Simulation summary

According to r2SCAN+rVV10, Br adsorbed on clean Pd(111), coverage 1.3 nm⁻² (0.79 nm² slab cell) (remark: from a provisional projection; its electronic state is in doubt; r2SCAN+rVV10's magnetism here may be an artefact) has an ICOHP_avg,before of retained Pd–Pd back bonds for surface Pd that ends up bonded to 1 added Br of -0.91 eV and an avg. ICOHP (Pd–Pd back bonds, intact), after modification, surface Pd bound to 1 added Br of -0.84 eV.